First-principles data

r²SCAN+rVV10 run on enargite (Cu3AsS4) finished: net magnetization = 0.00 μB per atom
r2SCAN run on Ba5Sb2O2 (P4/mmm) finished: cell volume per atom = 33.7 Å3/atom